Simulation summary

r²SCAN gives the (010) face of Sr2BiTaO6 (space group P21/c, #14) a surface formation energy of 0.75 J/m^2.